VMnF6 [R-3] was studied in DFT (PBEsol), where its density of states within about 0.2 eV of the Fermi level equals 0.840 states/eV per atom, its spin polarisation near the Fermi level equals 100 % and its largest spin moment on one atom equals 4.065 μB.

Al2RuNi [I-4m2] was studied in DFT (PBEsol), where its density of states within about 0.2 eV of the Fermi level equals 0.981 states/eV per atom and its mean Fermi velocity equals 2.302 10⁵ m/s.

Within HSE06 hybrid DFT, GaAg5Sr [I-4m2] is found to have a density of states within about 0.2 eV of the Fermi level of 0.284 states/eV per atom.

Within r2SCAN meta-GGA, Cr2V [I4/mmm] is found to have a density of states within about 0.2 eV of the Fermi level of 0.488 states/eV per atom and a mean Fermi velocity of 5.507 10⁵ m/s.

Within MS1, Cr3TiW2 [Amm2] is found to have a density of states within about 0.2 eV of the Fermi level of 0.519 states/eV per atom.

B19 TiPt [Pmma] (+2% biaxial strain in the (001) plane, other dimensions held) was studied in r2SCAN+SOC, where its density of states within about 0.2 eV of the Fermi level equals 0.892 states/eV per atom, its mean Fermi velocity equals 3.344 10⁵ m/s, its energy relative to the unstrained cell equals 18.34 meV/atom and its mean in-plane stress, positive in tension equals 8.929 GPa.

Ir3Ru3MoW [Amm2] was studied in DFT (PBEsol), where its density of states within about 0.2 eV of the Fermi level equals 0.537 states/eV per atom, its shear modulus (Hill average) equals 222.3 GPa, its Young's modulus (Hill average) equals 553.4 GPa, its Poisson's ratio (Hill average) equals 0.245, its longitudinal speed of sound in a polycrystal equals 6.186 km/s and its transverse speed of sound in a polycrystal equals 3.597 km/s.

chromium diarsenide [C2/m] (under uniaxial strain of +4.5% in the [001] direction) was studied in rev-vdW-DF2, where its density of states within about 0.2 eV of the Fermi level equals 0.447 states/eV per atom, its energy relative to the unstrained cell equals 17.31 meV/atom and its uniaxial stress, positive in tension equals 8.013 GPa.

Within DFT (PBEsol), ScTaAl4 [F-43m] is found to have a density of states within about 0.2 eV of the Fermi level of 0.278 states/eV per atom, a shear modulus (Hill average) of 98.22 GPa, a Young's modulus (Hill average) of 233.0 GPa, an elastic constant C11 of 265.2 GPa, an elastic constant C12 of 53.02 GPa and an elastic constant C44 of 93.30 GPa.

Within HSE06 hybrid DFT, InPd [Pnma] is found to have a density of states within about 0.2 eV of the Fermi level of 0.292 states/eV per atom.

Within HSE06 hybrid DFT, GaTaP [P4/nmm] is found to have a density of states within about 0.2 eV of the Fermi level of 0.300 states/eV per atom.

Within HSE06 hybrid DFT, Al2PdPt [Fm-3m] is found to have a density of states within about 0.2 eV of the Fermi level of 0.257 states/eV per atom and a mean Fermi velocity of 12.25 10⁵ m/s.

GaZnAgSe3 [Cm] was studied in DFT-LDA, where its density of states within about 0.2 eV of the Fermi level equals 0.038 states/eV per atom.

Within optB88-vdW, beta-magnesium silver antimonide (+1.5% biaxial strain parallel to (100)) is found to have a density of states within about 0.2 eV of the Fermi level of 0.154 states/eV per atom, an energy relative to the unstrained cell of 2.599 meV/atom and a mean in-plane stress, positive in tension of 1.281 GPa.

Within r2SCAN+D3(BJ)-ATM, AgCdAu6 [Cmmm] is found to have a density of states within about 0.2 eV of the Fermi level of 0.266 states/eV per atom.

Within r2SCAN meta-GGA, InAg8 [I4/mmm] is found to have a density of states within about 0.2 eV of the Fermi level of 0.270 states/eV per atom.

CrCo2Se4 [P-42m] was studied in vdW-DF-cx, where its density of states within about 0.2 eV of the Fermi level equals 0.806 states/eV per atom, its spin polarisation near the Fermi level equals 54.16 % and its largest spin moment on one atom equals 0.861 μB.

Within HSE06 hybrid DFT, PtNb2 [I4/mcm] (+1.6% biaxial strain in (001), no Poisson relaxation) is found to have a density of states within about 0.2 eV of the Fermi level of 0.661 states/eV per atom, an energy relative to the unstrained cell of 14.90 meV/atom and a mean in-plane stress, positive in tension of 8.226 GPa.

Pt2Ti [I4/mmm] (with the lattice vectors of HfPt2) was studied in HSE06 hybrid DFT, where its density of states within about 0.2 eV of the Fermi level equals 0.391 states/eV per atom and its mean Fermi velocity equals 3.870 10⁵ m/s.

Within SOGGA, PtTiGe [P63mc] is found to have a density of states within about 0.2 eV of the Fermi level of 0.342 states/eV per atom.

1T-titanium diselenide [P-3m1] ([1-100]–[0001] shear strain: +3%) was studied in HSE06+D3(BJ), where its density of states within about 0.2 eV of the Fermi level equals 0.102 states/eV per atom.

PdPt [P-6m2] was studied in TPSS, where its density of states within about 0.2 eV of the Fermi level equals 2.003 states/eV per atom, its mean Fermi velocity equals 2.780 10⁵ m/s and its energy relative to the CuPt type structure equals 50.57 meV/atom.

Within LAK, orthorhombic palladium monosilicide (under uniaxial strain of -1.2% in the [001] direction) is found to have a density of states within about 0.2 eV of the Fermi level of 0.265 states/eV per atom.

Ti2Nb2CN [Pm] was studied in r2SCAN+D3(BJ), where its density of states within about 0.2 eV of the Fermi level equals 0.438 states/eV per atom.

Within r2SCAN meta-GGA, ZnTi4C2S [P-6m2] (with the lattice vectors of V4ZnC2S) is found to have a density of states within about 0.2 eV of the Fermi level of 0.486 states/eV per atom.

Within DFT-LDA, CdAgY4 [P4/mmm] (with the lattice vectors of Y4AgIn) is found to have a density of states within about 0.2 eV of the Fermi level of 1.585 states/eV per atom.

Within HSE06 hybrid DFT, AgLaAs [P63/mmc] is found to have a density of states within about 0.2 eV of the Fermi level of 0.755 states/eV per atom.

Within WC, Ru5Ni [P-6m2] (at 10 GPa) is found to have a density of states within about 0.2 eV of the Fermi level of 0.930 states/eV per atom.

Zn2NiCoZr2Sc2 [I4mm] (pressure: 8 GPa) was studied in DFT (PBEsol) (remark: doubtful: the average over energy may be far from the value at the Fermi level itself, and can even change the other way), where its density of states within about 0.2 eV of the Fermi level equals 0.810 states/eV per atom.

Within HISS, Rh3Nb2Ta [P4/mmm] is found to have a density of states within about 0.2 eV of the Fermi level of 0.636 states/eV per atom.

Within WC, Pd2InSn [P4/mmm] (on the lattice of Pd2InAl) is found to have a density of states within about 0.2 eV of the Fermi level of 0.297 states/eV per atom.

RhRuZrAg [F-43m] was studied in HSE06 hybrid DFT, where its density of states within about 0.2 eV of the Fermi level equals 0.802 states/eV per atom, its mean Fermi velocity equals 4.011 10⁵ m/s, its shear modulus (Hill average) equals 53.21 GPa, its Young's modulus (Hill average) equals 145.3 GPa, its elastic constant C11 equals 218.3 GPa and its elastic constant C12 equals 160.4 GPa.